{"formula": "BaHfS3 (barium hafnium sulfide)", "sg": "R-3c, No. 167", "case": "(10-10) surface plane, 4.1 Å thick", "xc": "hybrid DFT (HSE06)", "calculated smallest direct gap [eV]": 3.663}
{"formula": "Al4GaAs2Sb3(100)", "sg": "I-4m2, No. 119", "case": "8.4 Å thick", "xc": "DFT-LDA", "remark": "doubtful: it includes the strain energy of another functional's geometry", "surface energy [J/m2]": 0.72}
{"formula": "NiPt2Fe(100)", "sg": "I-4m2, No. 119", "case": "3.7 Å thick", "xc": "r²SCAN+rVV10", "surface energy [J/m2]": 2.51}
{"formula": "CuAgScY(110)", "sg": "F-43m, No. 216", "case": "4.8 Å thick", "xc": "SevenNet-l3i5 (machine-learned potential)", "surface energy [J/m2]": 0.74}
{"formula": "BiHgCsF6", "sg": "P312, No. 149", "case": "neutral fluorine vacancy (V_F), 27-atom simulation cell", "xc": "PBE0", "calculated gap between filled and empty levels [eV]": 2.338, "net spin moment of the cell [μB]": 1}
{"formula": "CaNi4Si2", "sg": "I4/mcm", "case": "(101) surface, 10.1 Å film", "xc": "MGGAC", "remark": "doubtful: the cells may differ in a second way, such as a distortion that only some of them made, so their differences needn't come from the stated change", "density of states within about 0.2 eV of the Fermi level [states/eV per atom]": 0.538}
{"formula": "WNb5C3N3", "sg": "P3m1, No. 156", "xc": "DFT (r2SCAN)", "density of states within about 0.4 eV of the Fermi level [states/eV per atom]": 0.361}
{"formula": "In2Pt8P", "sg": "P4/mmm, No. 123", "case": "neutral indium on the platinum site (In_Pt) (site 3 of 3), 33-atom simulation cell", "xc": "DFT (r2SCAN)", "remark": "doubtful: the result may have an error that comes from the set-up or the analysis", "mean outward shift of the defect site's first shell of neighbours [Å]": 0.230}
{"formula": "B11 AuTi", "case": "platinum at the titanium position (Pt_Ti), on 1 of 16 sublattice sites", "xc": "DFT (r2SCAN)", "density of states within about 0.4 eV of the Fermi level [states/eV per atom]": 0.624}
{"formula": "In2ZnPd8(110)", "sg": "C2/m, No. 12", "case": "7.8 Å thick", "xc": "DFT (PBEsol)", "work function [eV]": 4.59}
{"formula": "InTi4(010)", "sg": "Immm, No. 71", "case": "7.8 Å thick", "xc": "r²SCAN+SOC", "density of states within about 0.2 eV of the Fermi level [states/eV per atom]": 1.680}
{"formula": "Pd3CaS4", "sg": "Pm-3n, No. 223", "case": "nitrogen at the sulfur position (N_S), on 1 of 16 sublattice sites", "xc": "DFT (r2SCAN)", "lattice constant a [Å]": 6.613, "mean distance from the doped site to its 3 nearest neighbours [Å]": 2.073, "change in volume per atom [%]": -2.185}
{"formula": "ordered ScSe0.25S0.75", "sg": "Cmmm, No. 65", "case": "neutral selenium vacancy (V_Se), 32-atom simulation cell", "xc": "DFT (r2SCAN)", "mean outward shift of the defect site's first shell of neighbours [Å]": -0.048, "largest shift of a host atom [Å]": 0.062}
{"formula": "MoB (molybdenum monoboride)", "sg": "Pnma, No. 62", "measured": "MoB (phase not stated): Debye temperature 553 K (calorimetric, low-temperature specific heat)", "xc": "DFT (r2SCAN)", "elastic Debye temperature [K]": 640.5}
{"formula": "InRu4Sc5(101)", "sg": "P4/mmm, No. 123", "case": "9.4 Å thick", "xc": "vdW-DF2", "work function [eV]": 3.32}
{"formula": "SnK2SeTe", "sg": "P2_1/m, No. 11", "case": "bismuth at the tellurium position (Bi_Te), x_Bi = 25%", "xc": "SOGGA", "remark": "doubtful", "net spin moment of the cell [μB]": 0.455, "largest spin moment on one atom [μB]": 0.051}
{"formula": "RhFe2Ti", "sg": "F-43m, No. 216", "xc": "PET-OMat-S (machine-learned potential)", "remark": "without LO-TO splitting", "highest zone-center phonon frequency [cm-1]": 242}
{"formula": "Zn5CdSe4TeS", "sg": "P3, No. 143", "xc": "DFT (r2SCAN)", "shear modulus (Hill average) [GPa]": 26.84, "Young's modulus (Hill average) [GPa]": 70.33, "highest zone-centre vibration of the computed cell [cm⁻¹]": 292.8, "Poisson's ratio (Hill average)": 0.310, "longitudinal speed of sound in a polycrystal [km/s]": 4.288, "transverse speed of sound in a polycrystal [km/s]": 2.248}
{"formula": "PdCu2", "sg": "I4/mmm", "case": "neutral Cu-on-Pd antisite, 27-atom cell", "xc": "optPBE-vdW", "density of states within about 0.4 eV of the Fermi level [states/eV per atom]": 0.289}
{"formula": "CdPb4S5(010)", "sg": "Immm, No. 71", "case": "11.7 Å thick", "xc": "vdW-DF3-opt1", "remark": "doubtful: it includes the strain energy of another functional's geometry", "surface energy [J/m2]": 0.34}
{"formula": "InGa3AsSb3", "sg": "Cm", "xc": "hybrid DFT (HSE06)", "density of states within about 0.4 eV of the Fermi level [states/eV per atom]": 0.352}
{"formula": "Co5CuGa4", "sg": "P4/mmm", "case": "(110) surface, 6.0 Å film", "xc": "HSE12s", "remark": "doubtful", "work function [eV]": 4.22}
{"formula": "GaInSc4N2", "sg": "P-6m2, No. 187", "xc": "hybrid DFT (HSE06)", "calculated band gap [eV]": 0.00}
{"formula": "RuPtNi2Al4", "sg": "P4/mmm", "case": "neutral Pt-on-Al antisite, 32-atom cell, from the pure elements", "xc": "DFT (PBEsol)", "formation energy [eV]": 0.98}